Relaxed structures from a DFT study of the reaction SiH3CH3* → CH3* + SiH3* on Ni-terminated δ-Ni2Si(100) (axes b < a < c) precovered with 5.7 CO per nm²

They can include metastable forms and reference structures, such as a clean host or a free molecule. Learned potentials proposed many of the starting structures, and made any amorphous part.

A slab (C6Ni48O6Si24), relaxed in rev-vdW-DF2 with the first 32 atoms held:
84
Lattice="10.2355 0 0 -0.551 10.2207 0 0 0 25" pbc="T T F"
Ni 0.311 1.679 6
Ni 7.85 4.234 6
Ni 5.154 6.789 6
Ni 2.457 9.344 6
Ni 4.737 0.949 6.646
Ni 2.041 3.504 6.646
Ni 9.58 6.059 6.646
Ni 6.883 8.614 6.646
Si 9.008 0.055 6.872
Si 6.311 2.61 6.872
Si 3.615 5.165 6.872
Si 0.918 7.72 6.872
Si 2.542 1.332 7.232
Si -0.155 3.887 7.232
Si 7.384 6.443 7.232
Si 4.687 8.998 7.232
Ni 8.507 2.226 7.459
Ni 5.81 4.782 7.459
Ni 3.114 7.337 7.459
Ni 0.417 9.892 7.459
Ni 6.777 0.401 8.104
Ni 4.081 2.956 8.104
Ni 1.384 5.511 8.104
Ni 8.923 8.067 8.104
Ni 0.762 2.154 8.508
Ni 8.3 4.709 8.508
Ni 5.604 7.264 8.508
Ni 2.907 9.819 8.508
Ni 9.268 0.329 9.154
Ni 6.571 2.884 9.154
Ni 3.874 5.439 9.154
Ni 1.178 7.994 9.154
Si 5.012 1.224 9.321
Si 2.311 3.789 9.307
Si 9.84 6.348 9.322
Si 7.149 8.895 9.348
Si 8.764 2.497 9.732
Si 6.05 5.036 9.745
Si 3.354 7.589 9.746
Si 0.674 10.163 9.732
Ni 2.798 1.596 9.898
Ni 0.095 4.158 9.898
Ni 7.621 6.7 9.915
Ni 4.932 9.247 9.915
Ni 7.282 0.918 10.586
Ni 9.413 8.598 10.587
Ni 4.553 3.446 10.662
Ni 1.848 6.009 10.663
Ni 0.226 1.589 11.103
Ni 7.768 4.145 11.09
Ni 5.071 6.702 11.078
Ni 2.372 9.257 11.09
Ni 4.657 0.864 11.522
Ni 1.963 3.422 11.5
Ni 9.5 5.974 11.523
Ni 6.796 8.523 11.562
Si 6.202 2.482 12.132
Si 0.796 7.604 12.134
Si 8.339 10.15 12.147
Si 2.456 1.237 12.165
Si 9.99 3.796 12.166
Si 3.492 5.035 12.151
Si 7.315 6.366 12.21
Si 4.614 8.924 12.21
Ni 8.444 2.16 12.627
Ni 5.745 4.717 12.597
Ni 3.053 7.268 12.597
Ni 0.355 9.825 12.627
Ni 6.673 0.296 12.875
Ni 8.823 7.957 12.875
Ni 3.954 2.811 12.987
Ni 1.246 5.376 12.987
C 5.93 4.901 14.347
C 3.233 7.458 14.347
C 8.52 2.249 14.39
C 0.446 9.912 14.39
C 3.673 2.612 14.724
C 1.072 5.079 14.724
O 8.569 2.309 15.538
O 6.04 5.012 15.487
O 3.344 7.569 15.487
O 0.51 9.967 15.538
O 3.468 2.462 15.845
O 0.943 4.861 15.846
